Experimentally, BeS (zincblende, F-43m) has a formation enthalpy of -56 kcal/mol (298.15 K, solution calorimetry). Within MACE-MPA-0 (machine-learned potential), wurtzite beryllium monosulfide is found to have a formation energy per atom of -1.06 eV atom⁻¹.